## AsLa3S6 in Cmc21
r2SCAN+rVV10 results
dE_g/dP: -58.7 meV/GPa
calculated dE_g/d ln V: 2.70 eV
K: 46.1 GPa

## Co3Na2O6 in C2/m
r2SCAN+U shifted to the HSE06 gap results
n∞: 2.32
high-frequency dielectric constant ε∞: 5.37
refractive index n (λ = 589 nm): 2.51
long-wavelength birefringence: 0.392
Δn at 589 nm: 0.506
Abbe number: 6.7

## Br2H2U in C2/m
r2SCAN+rVV10 shifted to the HSE06 gap results
calculated offset of the absorption onset above the band gap: 0.10 eV
direct-transition absorption onset at α = 10 × 10⁴ cm⁻¹: 2.74 eV
coefficient of direct absorption for 589 nm light: 0.00 per μm
theoretical maximum power conversion efficiency of a 0.5 μm thick solar cell from direct absorption: 8.2 %

## As2La6SnTe3 in C2/m
r2SCAN+rVV10 results
5d-projected local density of states at the Fermi level per eV per lanthanum atom: 0.58
4f-projected local density of states at the Fermi level per eV per lanthanum atom: 0.085
5s-projected local density of states at the Fermi level per eV per tin atom: 0.002
5p-projected local density of states at the Fermi level per eV per tin atom: 0.18
4s-projected local density of states at the Fermi level per eV per arsenic atom: 0.002
4p-projected local density of states at the Fermi level per eV per arsenic atom: 0.057

## IrNiTi4 in P4/mmm
DFT (r2SCAN) results
ε2^inter(0.5 eV): 43
ε2^inter(0.75 eV): 42
ε2^inter(1 eV): 44
ε2^inter(1.25 eV): 37
ε2^inter(1.5 eV): 32
ε2^inter(2 eV): 29

## MoNbTi2 in Cmcm
DFT (r2SCAN) results
free-carrier plasma energy without interband screening: 5.29 eV
lowest bare plasma energy over all polarisations: 4.77 eV
lowest plasmon energy: 10.44 eV
plasmonic FOM (−Re ε/Im ε) at 633 nm: 0.32
solar absorptance of an opaque sample: 34 %
daylight transmission at 10 nm thickness: 23 %

## FeKO8Pd3 in Cm
DFT (r2SCAN) results
E_f: -0.93 eV per atom

## MnNbTe5 in P21/m
r2SCAN+rVV10 results
g(EF): 0.31 per eV per atom

## La6OP3S2 in C2/m
r2SCAN+rVV10 results
spectral position of the reflectivity minimum: 730 nm
reflectivity at the bottom of the spectral dip: 4 %

## InIr2Sc3 in P4/mmm
DFT (r2SCAN) results
electron occupation of the 5p subshell per indium atom: 2.5
In 5p-band center vs. EF (occupied states): -2.58 eV

## Ce2Cs2HfS6 in C2/m
r2SCAN+rVV10 results
electron density-of-states effective mass: 0.68 m0
electron effective density of states (Nc) at 300 K: 1.4e+19 cm⁻³
ΔE to next CB (same spin): 0.24 eV
energy of the opposite-spin conduction band minimum above the CBM: 0.12 eV
hole effective mass: 46 m0
mh* (DOS): 12 m0

## K2NiF4-type Rb2MgF4 in I4/mmm
DFT (r2SCAN) results
avg. Bader charge (Rb): 0.89 e
avg. Bader charge (Mg): 1.79 e
avg. Bader charge (F): -0.89 e